Within DFT-PBEsol, Mg$_3$Mn$_2$HgS$_6$ (P3m1) (remark: not the ground state) is found to have an elastic constant C33 of 82.77 GPa, an elastic constant C44 of 14.60 GPa, a largest spin moment on one atom of 4.250 μB, a Poisson's ratio (Hill average) of 0.380, a longitudinal speed of sound in a polycrystal of 4.814 km/s and a transverse speed of sound in a polycrystal of 2.119 km/s.
perovskite LaLuO$_3$ (under biaxial strain of +2% in the (001) plane, other dimensions fixed) was studied in DFT-r2SCAN, where its static permittivity equals 36.4. When unstrained LaLuO3 (perovskite, Pnma) is measured, the static permittivity is 22 (single crystal).